First-principles data

zinc-blende silicon carbide, Na(C)
functional: r2SCAN meta-GGA
Na–Si nearest-neighbour bond length for charge +3: 2.33 Å
Δr(Na) from the lattice site, q = +3: 0.94 Å
Na–Si nearest-neighbour bond length for charge +2: 2.31 Å
Δr(Na) from the lattice site, q = +2: 0.93 Å
Na–Si nearest-neighbour bond length for charge +1: 2.35 Å
Δr(Na) from the lattice site, q = +1: 0.96 Å